First-principles data

Compound & Symmetry & Case & Functional & Remark & Result \\
\hline
rhombohedral barium titanate & No. 160 & As_O, in the growth that favours it most, with chemical potentials relative to the elements of -0.18 eV for As and -4.18 eV for O & r2SCAN with HSE06 band edges & not checked against measurements & formation energy in the +4 charge state with the Fermi level at the valence band maximum -4.51 eV; formation energy in the +3 charge state with the Fermi level at the valence band maximum -3.17 eV; formation energy in the +2 charge state with the Fermi level at the valence band maximum -0.47 eV; formation energy in the +1 charge state with the Fermi level at the valence band maximum 1.91 eV; formation energy in the 0 charge state with the Fermi level at the valence band maximum 4.40 eV; formation energy in the -1 charge state with the Fermi level at the valence band maximum 7.12 eV \\
free-standing (111) slab of polar orthorhombic (Pca21) ZrO2 with 5 cation layers & - & polar axis c, with 2 × (O replaced by NH) on each face per 46 Å² cell & PBEsol on r2SCAN+rVV10 geometries & not checked against measurements; includes the effect of the field from its faces' net charge & slab excess energy over the bulk crystal and isolated NH3 and H2O at 0 K, divided by the combined area of both faces 1.933 J/m^2; total energy referenced to the monoclinic (P21/c) bulk crystal and isolated NH3 and H2O at T = 0 K 604.3 meV per cation; substitution energy relative to the clean slab, per O replaced by NH, with NH3 as reactant and H2O as by-product (negative if exothermic) 0.916 eV \\
amorphous HfO2 with 6.7 F atoms/nm² & - & surface Hf atom (bonded to F and 5 O, and to O of the adsorbate; 3.3 Å below the adsorbate-free surface's top heavy atom) beside reacted acetic acid (split into C2H3O2 (on Hf) and H (on O)), coverage 0.84 per nm² & r2SCAN+rVV10 & one small patch, and a learned potential made the glass; the surface is metastable, as it has a lower form; other products may be lower & Hf-F bond distance 1.97 Å; min. Hf-O bond distance 2.02 Å; maximum bond distance r_max(Hf–O) 2.38 Å; Hf–O bond length to the adsorbate 2.19 Å \\
electron-induced heterolytic cleavage CrOBr3 → CrBr3⁺ + O⁻ in the gas phase & - & - & PBE0-D3(BJ)//ωB97X-D3(BJ) & not checked against measurements; a ground state's spin is unsure & thermochemical reaction threshold ΔE(0 K) 12.10 eV \\
TiN(100) (clean surface) & - & reaction [C6H6N]* + Mo(C6H6)2 → [C6H6N]Mo(C6H6)* + C6H6 at a full inhibitor layer of aniline (bound by aniline → C6H6N* + ½ H2; 4.5 per nm²), less one molecule per cell,, 1.78 nm² cell & rev-vdW-DF2//r2SCAN+rVV10 & not checked against measurements; an unconfirmed saddle; other bonds change too & activation energy from the adsorbed state 1.96 eV \\
copper in place of an tantalum atom in amorphous TaC & - & mean over sites & r2SCAN & a learned potential made the glass & net Bader charge of Cu 0.29 e; Bader region volume of the Cu atom 12.4 Å^3; magnetic moment of the copper atom, m(Cu) 0.0 μB; distance between Cu and the closest atom 2.06 Å \\
an adlayer of (CH3)3CN on Si-terminated tetragonal MoSi2(112) & - & 1.65 nm² cell & rev-vdW-DF2 & - & Φ at 2.4 adsorbates per nm² 3.35 eV; mean Bader charge per adsorbate at 2.4 per nm² -1.46 e; Φ at 3.0 adsorbates per nm² 3.10 eV; mean Bader charge per adsorbate at 3.0 per nm² -1.46 e; Φ at 3.6 adsorbates per nm² 2.84 eV; mean Bader charge per adsorbate at 3.6 per nm² -1.47 e \\
transition state in the aqueous cleavage of the Y-O bond of Y(OH)F(H2O)-OY(OH)2(H2O) (a cluster model of Y2O3) by OH⁻ & - & 3 further explicit waters, etchant at 1 mol/L, hydrolysis; at this point: Y-O breaks & B3LYP-D4/C-PCM & - & yttrium–oxygen separation along the bond to the leaving group 3.245 Å; imag. freq. (abs. value) 112 cm^-1 \\
ruthenium & No. 194 & silver on a ruthenium site at an I2-type (0001) stacking fault & RPBE on r2SCAN geometries & not checked against measurements; the reference site may not be converged & segregation energy at the site closest to the fault plane (negative = bound) -0.608 eV \\
wz-AlN with a cation-site Y concentration of 41.7% & - & stress-free, one quasi-random Al28Y20N48 cell, single domain & PBEsol & not checked against measurements & piezoelectric stress coefficient e33 2.42 C m⁻²; piezoelectric stress coefficient e31 -0.79 C m⁻²; piezoelectric stress coefficient e15 -0.40 C m⁻²; effective piezoelectric stress coefficient e31,f of a clamped film -2.41 C m⁻² \\
the gas-phase reaction Co(Me-amd)2 → Co(Me-amd)(CH3) + CH3NCNCH3 & - & Me-amd: N,N'-dimethylacetamidinate & rev-vdW-DF2//PBE0-D3(BJ) & the same calculation in ωB97M-V missed its lab check on main-group barriers; the saddle lies below the separated products; a ground state's spin is unsure; a bond opens before this saddle, over an unknown barrier & activation enthalpy at 298 K (one step) 204.0 kJ mol⁻¹ \\
adsorbed H2S on clean GaSb(110) & - & coverage 0.63 per nm², intact & r2SCAN+rVV10 & - & shortest S(adsorbate)-Ga(surface) bond length 2.55 Å; largest Δd(S-H) on adsorption 0.024 Å \\
the reaction TiF4* + SiI3* → TiF3* + SiFI3* on Si-terminated C49-TiSi2(021) (axes a < c < b) & - & - & harmonic transition-state theory on optB88-vdW//rev-vdW-DF2 & the same calculation in rev-vdW-DF2 missed its lab check on barriers; the surface itself rearranges; further bonds break past the saddle & log10 of the reverse reaction rate per site in s⁻¹ at unit coverages and 300 °C 10.6 \\
Cl2 on a suspended single layer of MoS2 & - & coverage 0.72 per nm², intact & ωB97M-V//r2SCAN+rVV10 & not checked against measurements & adsorption energy E_ads (negative = exothermic) -0.15 eV \\
reaction Rh(C2H4)(Cp)* → Rh(Cp)* + C2H4* on Si-terminated MnP-type RhSi(011) (axes b < a < c) & - & - & optB88-vdW//rev-vdW-DF2 & the same calculation in rev-vdW-DF2 missed its lab check & forward activation barrier from the adsorbed reactant 0.47 eV \\
amorphous SiO2 with 4.1 OH groups/nm² & - & C atom (in a molecule with no bond to the surface; bonded to 3 H and C) of intact adsorbed SiMe3(OEt), coverage 0.69 per nm² & r2SCAN ΔSCF on r2SCAN+rVV10 geometries & its lab check passed, but had no case like this; one small patch, and a learned potential made the glass; the surface is metastable, as it has a lower form & C 1s binding energy (referenced to the vacuum level of the adsorbate-free surface, calibrated to one measured line) 290.31 eV \\